DFT results

| Formula | Symmetry | Case | Method | Change in total supercell magnetisation on introducing a vacancy [μB] |
|---|---|---|---|---|
| PbTiO<sub>4</sub> | #85 | neutral vacant titanium site | r2SCAN+rVV10 | 2 |
| IrS4 | C2/m | neutral Ir vacancy | r²SCAN | 1 |
| GaSiSe | R-3m | neutral Se vacancy | r2SCAN+D4 | 0.00 |
| Ta<sub>3</sub>AlC<sub>2</sub> MAX phase | - | neutral vacant carbon site | r²SCAN | 0.00 |
| LuAgSe<sub>2</sub> | #19 | neutral vacant selenium site | r2SCAN+rVV10 | 0.00 |
| Zr6PtSn | Pm-3 | neutral Zr vacancy | r²SCAN | 1.06 |
| stannite-type Cu<sub>2</sub>HgGeTe<sub>4</sub> | - | neutral vacant germanium site | r2SCAN+rVV10 | 0.00 |
| In<sub>4</sub>AsTe<sub>3</sub> | #139 | neutral vacant indium site | r2SCAN+rVV10 | 0.00 |